1. Ra3HgNb2O9 (P-3m1): DFT (r2SCAN) volume 15 Å3/atom
2. C13H14Cl2CoN2 (P21/m): r2SCAN+rVV10 shifted to the HSE06 gap principal refractive index at 589 nm (38° from a) 1.64, RI at 589 nm (along b) 1.76, refractive index (589 nm, 40° from c) 1.80